r²SCAN-D4//ωB97X-D3(BJ) predicts that the gas-phase dissociation Ru(EtCp)Me(CO) → RuMe(CO) + EtCp (remark: not checked against measurements) has an energy required to break the bond at T = 0 K of 3.64 eV.
r²SCAN on HSE06 geometries predicts that O on C's site next to interstitial F in 4H-SiC [P63mc] (4H polytype, charge 0, spin 1/2, on the quasi-cubic site of C, about Cs symmetry, nucleus: C with 4 Si at 1.84 to 1.89 Å, 1.84 Å from the atom with the most spin, mean of 2 alike) has a Voronoi atomic spin population ρ of 0.021 electrons.